First-principles data

According to PET-OMat-S (machine-learned potential), Ti₄Al₃ (I4/mmm) has an E_form of -0.22 eV per atom.

According to DFT-LDA, TaNi2As2 (P-3m1) has an E_form of -0.34 eV per atom.

According to r2SCAN meta-GGA, Ga₅NP₃As (R3m) has an E_form of -0.35 eV per atom.

According to r2SCAN meta-GGA, InGa₃Al₄As₈ (R3m) has an E_form of -0.52 eV per atom.